compound  space group  case  theory  remark  result
InSiTe3  P-31m  Al substituting for In, 1 in 6  TASK  -  calculated largest spacing between adjacent energy levels near the Fermi level 1.077 eV; calculated gap between the highest occupied and lowest unoccupied levels 1.077 eV
Ba3CaNi  R-3m  Cu substituting for Ni, 1 in 7  HSE  -  density of electronic states g(E) within roughly 0.4 eV on either side of the Fermi level 0.723 states/eV per atom
GaInAg2Sr (0 1 0)  Imm2, orthorhombic  6.7 Å film  vdW-DF-C09  -  workfunction 3.46 eV
Ag2Te2Se  P-1, triclinic  Cl(Te), 1 in 14  GGA-PBEsol  -  energy of substitution -0.76 eV
In2RhBa  -  (001)-oriented slab, about 8 Å thick, with Mg for the outermost In  GGA-PBEsol  -  workfunction 3.30 eV
Co2PtNi4  Imm2  (100) surface, 3.8 Å film  GGA-PBEsol  -  avg. NN distance rNN 2.357 Å; z_max − z_min of the slab's atomic positions 2.655 Å; closest atom–atom distance 2.231 Å
Sc3Ru3Ge2Si  P-62m  -  r²SCAN  -  calculated band gap 0.00 eV
ScY3La12  P4/mmm, tetragonal  Sc(Y)^0 (site 1 of 2), 32-atom cell  r²SCAN  -  density of electronic states g(E) within roughly 0.4 eV on either side of the Fermi level 1.435 states/eV per atom
CuAgZr  P-6m2, hexagonal  V(Zr)^0, 36-atom cell, from the pure elements  GAM  doubtful: it includes the strain energy of another functional's geometry  E_f 2.18 eV
monoclinic NiMnLa2O6 (0 1 0)  -  8.1 Å film  r²SCAN  -  valence band maximum below the vacuum level 5.39 eV
Cs4HBr3  Cmmm  Te substituting for Br (site 1 of 2), 16.7% Te  LDA  -  calculated largest spacing between adjacent energy levels near the Fermi level 2.759 eV; calculated gap between the highest occupied and lowest unoccupied levels 0.000 eV
Ti3ZrTe8  R-3m, rhombohedral  -  rVV10  -  heat of formation -0.67 eV atom⁻¹
orthorhombic Bi2SiO5  Cmc2_1, orthorhombic  H(O) (1-fold site), 1 in 20  r²SCAN  -  unit cell dimension a 15.07 Å; lattice parameter b 5.586 Å; unit-cell parameter c 5.390 Å; mean nearest-neighbor distance dNN of the dopant site 1.499 Å; atomic volume change ΔΩ/Ω0 1.563 %
InGa4Sb5  I-4  (100) surface, 4.9 Å film  GGA-PBEsol  doubtful  workfunction 4.33 eV
YSiTe3  P-31m, trigonal  2D slab, 1 layer  r2SCAN+D3(BJ)  -  conduction-band effective mass 0.39 mₑ
Pt2Ni5  C2/m  (100) surface, 11.9 Å film  r²SCAN  -  net spin moment 0.72 μ_B/atom